[r²SCAN+D3(BJ)] In₃Ga₃AsP₅ (space group No. 6): formation energy from the elements = -0.33 eV per atom
[r²SCAN] Cs₂NiRhS₄ (space group No. 13), -1% [010] uniaxial strain: N(E) within ~0.4 eV of E_F = 0.286 states/eV per atom, spin polarisation in the vicinity of the Fermi level = 92.44 %, highest spin magnetic moment among all atomic sites = 0.955 μ_B, E(ε) − E(0) = 0.717 meV per atom, longitudinal stress in uniaxial tension (+) or compression (−) = -0.963 GPa
[rev-vdW-DF2] Sb3AsS6 (space group P21/m): lattice parameter a = 11.37 Å, unit-cell edge length b = 3.795 Å, cell length c = 11.73 Å, density ρ = 4.298 g cm⁻³, ⟨d_NN⟩ = 2.512 Å, angle β between the conventional lattice vectors a and c = 105.1 °
[HSE] In₂Al₅As₄Sb₃ (space group No. 160): theoretical min. direct gap = 0.311 eV
[HSE] YBi (space group No. 221): N(E) within ~0.2 eV of E_F = 0.566 states/eV per atom
[DD-r²SCANH] LaYO₃ (space group No. 74): theoretical min. direct gap = 6.080 eV
[r²SCANh] Ca₂LaInS₄ (space group No. 74), ordered Imma structure with 62% unlike-atom pairs (remark: doubtful: it includes the strain energy of another functional's geometry): relative energy E_rel (reference: P2/m ordering) = 9.028 meV per atom
[r²SCAN+SOC] Mn₂Rh₃Ge (space group No. 164), pressurized to 6 GPa: net magnetization = 1.51 μB/atom
[GGA-PBEsol] Ba2Sr2Se3Te (space group I4/mmm), at 8 GPa (remark: doubtful): m_h* (harmonic average over directions) = 0.315 m₀
[vdW-DF-cx] TaPtSi (space group No. 62): N(E) within ~0.4 eV of E_F = 0.529 states/eV per atom
[TASK] Mg₆SeS₂Te₃ (space group No. 157), (0001) plane strained biaxially by +0.5% (remark: doubtful): m_h* (harmonic average over directions) = 0.597 m₀
[r²SCAN] NbV₄Rh (space group No. 216): N(E) within ~0.2 eV of E_F = 1.214 states/eV per atom
[GGA-PBEsol] InSbS₃Se (space group No. 1) (remark: doubtful: it relaxed to a cell whose proportions differ from the given one's by over 8%): electron effective mass = 0.25 m₀
[GGA-PBEsol] Ti3Ni2Cu (space group P-3m1): N(E) within ~0.2 eV of E_F = 1.310 states/eV per atom
[r²SCAN] ScInPo₂ (space group No. 164): atomic volume = 33.7 Å³/atom
[mBJ] orthorhombic ZnGeN2 (space group Pna21): m_h* (harmonic average over directions) = 0.637 m₀